DFT results

When V_O + H near the interface of a-Al₂O₃ on a-SiO₂ (2.6 Å into the a-Al₂O₃ from interface 1) is calculated with HSE06 hybrid DFT (remark: one site in one model; includes a wider rearrangement of the stack; a lower structure may be missing; the passivant doesn't stay bonded at the defect; its depth differs with its charge; not checked against measurements), the binding energy (positive if bound) relative to interstitial H 2.1 Å into the amorphous Al2O3 (Fermi level at the VBM of amorphous Al2O3) is 0.21 eV and the binding energy (positive if bound) relative to interstitial H 2.1 Å into the amorphous Al2O3 (Fermi level at mid-gap of amorphous Al2O3) is 0.21 eV.